Calculated properties

Calculations on an O atom (bonded to 3 Ga; 3.17 Å from the defect) at an O vacancy (charge 0; the missing O was bonded to 1 In, 1 Ga and 1 Zn; nearest metals Ga at 1.4 Å, Zn at 2.0 Å, In at 2.0 Å, In at 3.3 Å and Zn at 3.4 Å) in In-Ga-Zn oxide (amorphous, 2:3:1 metal atomic ratio) with HSE06 on r²SCAN geometries (remark: such values missed their lab check; a learned potential made the glass) yield a ¹⁷O C_Q of 5.27 MHz.
Calculations on Mo(321) with adsorbed MoOBr3 with detailed balance with unit sticking on r²SCAN+rVV10//rev-vdW-DF2 (remark: the same calculation in rev-vdW-DF2 missed its lab check on binding energies; some starts fell apart, so it may be short-lived) yield a log10 k_des (s⁻¹) at 200 °C of -58.7, a log10 k_des (s⁻¹) at 300 °C of -45.2 and a log10 k_des (s⁻¹) at 400 °C of -35.7.